Computed values

crystal & system & functional & remark & transition level above valence band of monolayer WSe2 (0/-1) [eV] \\
\hline
interstitially incorporated H close to where an amorphous HfO$_2$ film meets a single layer of WSe$_2$ & 5.3 Å into the amorphous HfO2 from interface 1, bonded to 1 O at charge +1, bonded to 3 Hf at charge -1 & HISS & one site in one model; one charge is only metastable; the same calculation in HSE06 missed its lab check & -0.15 \\